Calculated properties

Q: What does DFT-HSE06 give for Ca on Ga's site next to Fe on Ga's site in wurtzite GaN (P63mc) (charge 0, spin 2, about Cs symmetry, nucleus: Ga with 4 N at 1.94 to 1.98 Å, 3.17 Å from the atom with the most spin) (remark: the isotropic part lacks core polarization)?
A: The isotropic ⁶⁹Ga hyperfine coupling a is 9.48 MHz and the axial ⁶⁹Ga hyperfine coupling b (A∥ = a + 2b) is 1.18 MHz.

Q: What does PBEsol on HSE06 geometries give for Si_Ga–Ca_Ga in beta-gallium(III) oxide (C2/m, No. 12) (charge +1, spin 1/2, on the Ga site with 4 O at a mean 1.84 Å and the Ga site with 6 O at a mean 2.00 Å, about C1 symmetry, nucleus: Ga with 4 O at 1.83 to 1.87 Å, 4.28 Å from the atom with the most spin) (remark: the isotropic part lacks core polarization)?
A: The isotropic ⁶⁹Ga hyperfine coupling a is -7.72 MHz and the axial ⁶⁹Ga hyperfine coupling b (A∥ = a + 2b) is 1.22 MHz.